Calculations on W on Hf's site next to Y on Hf's site in HfZrO4 (Pc) (polar orthorhombic phase, Hf and Zr in alternate (001) planes, charge 0, spin 1/2, about C1 symmetry, nucleus: W with 7 O at 1.89 to 2.25 Å, part of the defect and with the most spin) with HSE (remark: transition-metal guests' couplings missed their lab check; much of the isotropic part may be the PAW potential's error; the PAW potential made test molecules' isotropic parts too large; the orbital term is left out, and may be large; the isotropic part lacks core polarization; in a test radical the isotropic part was over 25% off the all-electron value) yield a tungsten-183 principal hyperfine parameter of least magnitude of -110 MHz, a tungsten-183 principal hyperfine parameter (middle by magnitude) of -171 MHz and a largest-magnitude principal value of the ¹⁸³W hyperfine tensor of -239 MHz.